Simulation summary

Within PBEsol, RuIrO4 [P2_1/c, No. 14] (under biaxial strain of -4.5% in the (001) plane, other dimensions fixed) is found to have a density of states within about 0.4 eV of the Fermi level of 0.494 states/eV per atom, an energy relative to the unstrained cell of 99.58 meV/atom and a mean in-plane stress, positive in tension of -40.56 GPa.